First-principles data

rev-vdW-DF2 on r²SCAN+rVV10 geometries gives the reaction Si-O + H2S → Si-SH + H-O of one molecule with one Si-O bond in low-k organosilicate glass (SiCOH) with a 1:3 CH3:Si ratio (Si₃₀C₁₀O₅₅H₃₀ supercell) (at one 1.6 Å bond picked as typical, with the attacked Si bonded to 4 O, and the leaving O to 2 Si at an angle of 145° to the bond) (remark: barely checked against measurements; the glass is a bond-switching model; probably about 0.2 eV too low, to judge by coupled cluster on molecules) a TS energy (relative to the isolated molecule and bare glass) of 2.40 eV and an E_a (from the molecule's lowest state next to the bond) of 2.69 eV.

rev-vdW-DF2//r²SCAN+rVV10 gives the etch step (*Si)2(*SiCl)SiCl + Cl(g) → (*Si)(*SiCl)SiCl2 + *Si• (Cl• breaking the Si-Si back bond; biaxially strained by -2%) on Si(100)-(2×1), with one Cl on each dimer atom (1.14 nm² cell) (remark: r2SCAN+rVV10 missed its lab check on barriers; a barrierless path may exist; a lower path may exist; semilocal DFT tends to lower or remove radicals' barriers; the saddle may be that of another motion; without the halogen atom's spin-orbit coupling) a transition state energy with respect to the separated reactants of -0.22 eV.

PBE0-D3(BJ) on r²SCAN+rVV10 geometries gives the reaction Se-Se + HCl → Se-Cl + H-Se of one molecule with one Se-Se bond in vitreous GeSe₂ (lowest found in a search over such bonds) (remark: barely checked against measurements; a learned potential made the glass; probably about 0.2 eV too low, to judge by coupled cluster on molecules; the attacked bond doesn't fully break) a TS energy (relative to the isolated molecule and bare glass) of 1.09 eV.

rev-vdW-DF2//r²SCAN+rVV10 gives the etch step (*N)3Si(NH2) + HCl(g) → (*N)3SiCl + NH3(g) (HCl replacing NH2) on amorphous Si3N4 with 4.3 NH2 and 4.3 NH per nm² (at the Si that starts bonded to N at 1.73, N at 1.73, N at 1.79 and N at 1.79 Å, whose 1.73 Å bond breaks, 1.16 nm² cell) (remark: r2SCAN+rVV10 missed its lab check on barriers; a higher saddle may lie on the way; its edge-sharing tetrahedra may be unusually reactive; one patch of a glass that a learned potential made; one site of one small amorphous model; the saddle covers only a later part of the step; the surface is metastable, as it has a lower form) a TS energy relative to isolated reactants of -0.17 eV.

r²SCAN+rVV10 gives the reaction W-O + HF → W-F + H-O of one molecule with one W-O bond in vitreous WO₃ (lowest found in a search over such bonds) (remark: barely checked against measurements; a learned potential made the glass; its cells are open ones, with large voids; probably about 0.2 eV too low, to judge by coupled cluster on molecules; the search is unsure in glasses with a metal; the molecule may have easier ways to react; the attacked bond doesn't fully break; a higher saddle may lie on the way) a TS energy (relative to the isolated molecule and bare glass) of -0.51 eV.

RPBE//r²SCAN+rVV10 gives the etch step (*O)Si(OH)3 + H2O(g) + NH3(g) → *OH + NH3(g) + Si(OH)4(g) (H2O breaking the last Si-O back bond, with NH3 as the proton's relay; once the site has reacted with 2 H2O) on hydroxylated α-cristobalite SiO₂(101) (4.9 OH/nm², single silanols) (1.63 nm² cell) (remark: r2SCAN+rVV10 missed its lab check on barriers) a TS energy relative to isolated reactants of 0.88 eV.

rev-vdW-DF2 on r²SCAN+rVV10 geometries predicts that the reaction Si-O + HBr → Si-Br + H-O of one molecule with one Si-O bond in vitreous HfSiO₄ (at one 1.61 Å bond picked for a low transition state, with the attacked Si bonded to 4 O, and the leaving O to 1 Si and 1 Hf at an angle of 109° to the bond) (remark: barely checked against measurements; a learned potential made the glass; other bonds change too; probably about 0.2 eV too low, to judge by coupled cluster on molecules; the search is unsure in glasses with a metal; the attacked bond doesn't fully break; a higher saddle may lie on the way) has a TS energy (relative to the isolated molecule and bare glass) of 0.44 eV.

r²SCAN on r²SCAN+rVV10 geometries predicts that the reaction Ge-S + H2S → Ge-SH + H-S of one molecule with one Ge-S bond in amorphous GeS2 (lowest found in a search over such bonds) (remark: barely checked against measurements; a learned potential made the glass; probably about 0.2 eV too low, to judge by coupled cluster on molecules; the attacked bond doesn't fully break) has a TS energy (relative to the isolated molecule and bare glass) of 0.01 eV.

rev-vdW-DF2 on r²SCAN+rVV10 geometries gives the reaction P=O + H2 → P(H)-OH of one molecule with one P=O bond in borophosphosilicate glass with three B and two P to 14 Si (modelled as Si28B6P4O75) (at one 1.45 Å bond picked as typical, with the attacked P bonded to O at 1.45, O at 1.57, O at 1.57 and O at 1.58 Å, and the double bond's O to 1 P) (remark: barely checked against measurements; the glass is a bond-switching model; probably about 0.2 eV too low, to judge by coupled cluster on molecules) a TS energy (relative to the isolated molecule and bare glass) of 2.10 eV and an E_a (from the molecule's lowest state next to the bond) of 2.19 eV.

r²SCAN on r²SCAN+rVV10 geometries gives the reaction Si-N + H2S → Si-SH + H-N of one molecule with one Si-N bond in vitreous Si₂N₂O (mean over 3 typical bonds) (remark: barely checked against measurements; a learned potential made the glass; probably about 0.2 eV too low, to judge by coupled cluster on molecules; many such bonds gave no path; at some sites the attacked bond doesn't fully break) a TS energy (relative to the isolated molecule and bare glass) of 4.37 eV and an E_a (from the molecule's lowest state next to the bond) of 2.97 eV.